diamond cubic Si (Fd-3m, cubic), Zn–In complex (Zn_Si–In_Si), spin-polarized, total moment 1 μB at charge state 0 and 0 μB at charge state -1 by HSE06 => (0/-) thermodynamic transition level above the valence band edge 0.24 eV, (0/-) thermodynamic transition level below the conduction band edge 0.90 eV